DFT results

compound	space group	case	theory	result
AlZnBTe₄	I4̄	-	B1WC	calculated smallest direct gap 2.583 eV
BaLaAu2Sn2	P-3m1	+1.5% uniaxial strain along [0001]	GGA-PBEsol	density of states within about 0.2 eV of the Fermi level 0.476 states/eV per atom; energy relative to the unstrained cell 0.608 meV/atom; uniaxial stress, positive in tension 0.577 GPa